formula, system, theory, remark, vertical level above valence band of In0.5Ga0.5As (charge +2 to +1) [eV], relaxation energy after the vertical transition (charge +2 to +1) [eV], vertical level above valence band of In0.5Ga0.5As (charge +1 to +2) [eV], relaxation energy after the vertical transition (charge +1 to +2) [eV], mass-weighted displacement ΔQ between the charge states (+2/+1) [amu^½ Å]
P replacing In near the interface between pseudomorphic In₀.₅Ga₀.₅As and the InP(001) substrate, "3.8 Å inside the InP layer from interface no. 1, 4-fold P coordination", hybrid DFT (HSE06), one site in one model; this method missed its lab check; includes rebonding, 0.71, 0.28, -0.06, 0.49, 4.2